Simulation summary

r2SCAN+rVV10 with HSE06 band edges predicts that CaSe(100) (Fm-3m) grown on TiNiSn(100) (F-43m) has a barrier height for holes going from CaSe to TiNiSn of -1.99 eV and a barrier height for electrons going from TiNiSn to CaSe of 0.262 eV.
r2SCAN+rVV10 with HSE06 band edges gives LaAlO<sub>3</sub>(11-20) (R-3c) grown on Au<sub>2</sub>O<sub>3</sub>(010) (Fdd2) a barrier height for holes going from LaAlO<sub>3</sub> to Au<sub>2</sub>O<sub>3</sub> of -0.425 eV and a barrier height for electrons going from Au<sub>2</sub>O<sub>3</sub> to LaAlO<sub>3</sub> of 2.32 eV.
r2SCAN+rVV10 with HSE06 band edges predicts that SiO<sub>2</sub>(110) (I-42d) grown on ZnP<sub>2</sub>(001) (P4<sub>3</sub>2<sub>1</sub>2) has a barrier height for holes going from SiO<sub>2</sub> to ZnP<sub>2</sub> of -3.53 eV and a barrier height for electrons going from ZnP<sub>2</sub> to SiO<sub>2</sub> of 2.18 eV.
r2SCAN+rVV10 with HSE06 band edges gives WSe<sub>2</sub>(0001) (P6<sub>3</sub>/mmc) grown on ScAlN<sub>2</sub>(100) (Pmc2<sub>1</sub>) [wurtzite (11-20)] a barrier height for holes going from WSe<sub>2</sub> to ScAlN<sub>2</sub> of -0.695 eV and a barrier height for electrons going from ScAlN<sub>2</sub> to WSe<sub>2</sub> of -3.49 eV.
r2SCAN+rVV10 with HSE06 band edges gives KCl(110) (Fm-3m) grown on Zn<sub>2</sub>SnO<sub>4</sub>(010) (Imma) [spinel (110)], fit 3 a barrier height for holes going from KCl to Zn<sub>2</sub>SnO<sub>4</sub> of -1.42 eV and a barrier height for electrons going from Zn<sub>2</sub>SnO<sub>4</sub> to KCl of 2.36 eV.
r2SCAN+rVV10 with HSE06 band edges predicts that P42/nmc ZrO2(100) on F-43m CdTe(110) has a barrier height for holes going from ZrO<sub>2</sub> to CdTe of -2.41 eV and a barrier height for electrons going from CdTe to ZrO<sub>2</sub> of 1.99 eV.
r2SCAN+rVV10 with HSE06 band edges predicts that GaAs(100) (F-43m) grown on CaHI(001) (P4/nmm) has a barrier height for holes going from GaAs to CaHI of 2.17 eV and a barrier height for electrons going from CaHI to GaAs of -0.435 eV.
r2SCAN+rVV10 with HSE06 band edges predicts that Fm-3m LiF(100) on I23 Bi12GeO20(100), fit 2 has a barrier height for holes going from LiF to Bi<sub>12</sub>GeO<sub>20</sub> of -2.80 eV and a barrier height for electrons going from Bi<sub>12</sub>GeO<sub>20</sub> to LiF of 5.68 eV.
r2SCAN+rVV10 with HSE06 band edges gives KMgF<sub>3</sub>(100) (Pm-3m) grown on SrBi<sub>2</sub>Ta<sub>2</sub>O<sub>9</sub>(100) (Cmc2<sub>1</sub>) a barrier height for holes going from KMgF<sub>3</sub> to SrBi<sub>2</sub>Ta<sub>2</sub>O<sub>9</sub> of -1.49 eV and a barrier height for electrons going from SrBi<sub>2</sub>Ta<sub>2</sub>O<sub>9</sub> to KMgF<sub>3</sub> of 4.57 eV.
r2SCAN+rVV10 with HSE06 band edges predicts that Fm-3m Li2Te(110) on I4/mmm Ca4Bi2O(001) has a barrier height for holes going from Li<sub>2</sub>Te to Ca<sub>4</sub>Bi<sub>2</sub>O of -2.08 eV and a barrier height for electrons going from Ca<sub>4</sub>Bi<sub>2</sub>O to Li<sub>2</sub>Te of -0.0863 eV.
r2SCAN+rVV10 with HSE06 band edges gives P63/mmc BN(0001) on F-43m InAs(110) a barrier height for holes going from BN to InAs of -1.54 eV and a barrier height for electrons going from InAs to BN of 3.68 eV.
r2SCAN+rVV10 with HSE06 band edges gives P63/mmc BN(0001) on Cmc21 Si2N2O(010) a barrier height for holes going from BN to Si<sub>2</sub>N<sub>2</sub>O of 0.803 eV and a barrier height for electrons going from Si<sub>2</sub>N<sub>2</sub>O to BN of -0.331 eV.